DFT results

Mg3La4Co2 in P2/m, neutral Mg vacancy (10-fold site), 36-atom cell, from the pure elements | HSE (remark: doubtful: it includes the strain energy of another functional's geometry) | defect formation enthalpy ΔHf 1.19 eV
Na2BiInSe4 in P2/m, neutral Bi-on-Na antisite (site 1 of 2), 32-atom cell, from the pure elements | PBEsol+D3(BJ) (remark: doubtful: it includes the strain energy of another functional's geometry) | defect formation enthalpy ΔHf 2.20 eV
MgPt3O6 in Cmmm, Na substituting for Mg, 1 in 6 | HSE | calculated largest energy gap near the Fermi level 1.465 eV | calculated ε(lowest unoccupied) − ε(highest occupied) 0.000 eV
In2AlAs3 in P63mc, (10-10) surface, 3.6 Å film | r²SCAN | electron affinity χ 3.39 eV
TaW2Mo in Imm2, (010) surface, 11.2 Å film | r²SCAN | density of states within about 0.2 eV of the Fermi energy 0.588 states/eV per atom
Y2HfN3 in P-3m1, Sn incorporated on the Hf sublattice, 1 in 4 | vdW-DF-cx | density of states within about 0.4 eV of the Fermi energy 0.224 states/eV per atom
In4GaAs5(100) surface in I-4, 14.2 Å film | MS0 | electron affinity χ 3.76 eV
Na4BaAs2 in R-3m, neutral As vacancy, 28-atom cell, from the pure elements | HSE (remark: doubtful: it includes the strain energy of another functional's geometry) | defect formation enthalpy ΔHf 3.41 eV
BaAuGe in P213, In incorporated on the Au sublattice, 1 in 8 | SOGGA (remark: doubtful: it includes the strain energy of another functional's geometry) | energy of substitution 0.83 eV
MgCu2SiS2Se2 in Fmm2 | PBEsol+U | hole effective mass (harmonic mean over directions) 0.468 m_e
La2Fe2GeSi in P4mm, neutral Fe-on-Ge antisite, 24-atom cell | r²SCAN (remark: doubtful: the cells may be in different spin or electronic states, so their differences needn't come from the stated change) | mean radial shift ⟨Δr⟩ of the defect's first neighbours (negative if inward) 0.036 Å | maximum host-atom displacement 0.327 Å
Ca2Ga3Al in Cm | PET-OMAD-S (machine-learned potential) | bulk modulus K 51 GPa